Calculated properties

1. anatase TiO$_{2}$ co-doped with 1 Sc and 1 P on Ti sites per 8 formula units, most stable ordering identified (Cm), optimized at zero stress: r2SCAN+rVV10 (remark: not checked against measurements) effective co-ordination number of scandium 5.5, maximum Sc displacement from the ideal position 0.17 Å, mean bond distance around P 1.638 Å, shortest bond distance involving phosphorus 1.589 Å, effective co-ordination number of phosphorus 4.7, maximum P displacement from the ideal position 0.36 Å